Calculated properties

formula; system; theory; remark; result
lone Cr ad-atom on Rh(111); -; DFT (PBEsol); functionals disagree on its spin; "nearest-neighbour distance to Rh at the saddle point for the most facile hop 2.33 Å; adatom height at the transition state of the easiest hop, relative to the clean surface's outermost atom 1.88 Å; Bader charge at the transition state for the most favourable hop 0.70 e; adatom local spin magnetic moment, magnitude, by Hirshfeld analysis at the saddle of the minimum-barrier hop 3.52 μB"
α-cristobalite SiO2(101) with 4.9 single Si-OH groups per nm²; reaction O-H* + VCp2 → O-V(C5H5)* + CpH (first ligand exchange), 1.63 nm² cell; r2SCAN+rVV10; "not checked against measurements; a second program differs on some of this step's energies"; "energy of the separated products relative to the separated reactants 0.95 eV; ΔE_rxn from the separated reactants to the adsorbed products, prior to desorption -0.44 eV; energy required to desorb the gaseous product 1.38 eV"
beta-gallium oxide; O vacancy complexed with a Ca-on-Ga substitution, on the Ga site with 4 O neighbours at a mean 1.84 Å and the O site with 3 Ga neighbours at a mean 1.91 Å, net spin 1 μB at charge +2 and 0 μB at charge +1, in a metastable form at charge +1; HSE06 hybrid DFT; such values missed their lab check; "accepting-mode phonon energy ħΩ for charge state +2, along the +2/+1 configuration coordinate 31 meV; ΔE_rel at q = +1, initial geometry q = +2 1.39 eV; HR factor, q = +1, starting at the q = +2 geometry 33; accepting-mode phonon energy ħΩ for charge state +1, along the +2/+1 configuration coordinate 37 meV; PL band width W(0 K) for electron capture by the +2 state 0.59 eV"
gas-phase dissociative electron attachment e⁻ + AsMe2(NEtMe) → AsMe(NEtMe) + CH3⁻; -; PBE0-D3(BJ)//ωB97X-D3(BJ); not checked against measurements; 0 K thermochemical limit for the reaction 2.60 eV
a-In-Ga-O (cation ratio In:Ga = 2:1); Ga atom (bonded to 4 O at 1.83 to 1.90 Å), defect-free, quenched sample 3; HSE06 on r2SCAN geometries; "such values missed their lab check; a learned potential made the glass"; ⁷¹Ga QCC (C_Q) -18.7 MHz
insertion channel of the gas-phase SiF2 + Si(CH3)4 reaction leading to CH3Si(CH3)2SiF2CH3; -; ωB97X-D3(BJ); -; "molar activation entropy from infinitely separated reactants along the singlet reaction path at 1 bar and 298 K -167.7 J/(mol K); change in zero-point energy on going from the free reactants to the singlet transition state 5.7 kJ/mol"
gaseous S(OH)(OtBu); name: (tert-butoxo)(hydroxo)sulfur; binary-encounter-Bethe (BEB) theory on G0W0 levels//ωB97X-D3(BJ); this method missed its lab check; maximum of the total ionization cross section σ_ion(E) for electron collisions 18.8 Å²
amorphous InGaZnO4 with 6.9 OH/nm²; "reaction O-WCl4* + H2O → O-WCl3(OH)* + HCl (co-reactant's ligand exchange; following O-H* + WCl5 → O-WCl4* + HCl; the grafted W is bonded to one O and one OH of the surface), 1.16 nm² cell"; transition-state theory on HSE06-D3(BJ)//r2SCAN+rVV10; "r2SCAN+rVV10 missed its lab check on barriers; a higher saddle may lie on the way; a lower path may exist; its electronic state is in doubt; one patch of a glass that a learned potential made; the barrier may be largely the molecule's release from another site; the products lie above the transition state; the reference surface relaxed to a lower form; the starting fragment isn't quite the equation's"; "log10 of the reaction rate per free site in s⁻¹ from the gas at 1 Torr and 200 °C -3.0; log10 of the reaction rate per free site in s⁻¹ from the gas at 1 Torr and 300 °C -2.3; log10 of the reaction rate per free site in s⁻¹ from the gas at 1 Torr and 400 °C -1.8; log10 of the surface reaction rate constant in s⁻¹, starting from the adsorbed state, at 100 °C -4.5; log10 of the surface reaction rate constant in s⁻¹, starting from the adsorbed state, at 200 °C -0.9; log10 of the surface reaction rate constant in s⁻¹, starting from the adsorbed state, at 300 °C 1.5"